Computed values

formula  system  method  remark  result
dicobalt hexacarbonyl tert-butylacetylene adsorbed on 4H-SiC(0001), with one OH on each top Si atom  coverage 0.56 per nm², intact  r²SCAN+rVV10  an idealized termination  shortest adsorbate-surface H(ads)···O(surf) contact (non-bonded) 2.08 Å; largest change in Co–Co bond distance upon adsorption 0.011 Å
hexamethyldisiloxane adsorbed on hydroxylated α-Al2O3(0001), with 15.3 bridging OH per nm²  coverage 0.73 per nm², intact  r²SCAN+rVV10  -  shortest adsorbate-surface H(ads)···O(surf) contact (non-bonded) 2.24 Å; largest Si-O bond length change upon adsorption 0.010 Å
HfCp2Cl2 adsorbed on amorphous SiO2 with 4.1 Si-CH3 per nm²  coverage 0.69 per nm², intact  r²SCAN+rVV10  one small patch, and a learned potential made the glass  shortest adsorbate-surface H(ads)···O(surf) contact (non-bonded) 2.39 Å; largest Hf-Cl bond length change upon adsorption 0.019 Å; largest Hf-C bond length change upon adsorption -0.014 Å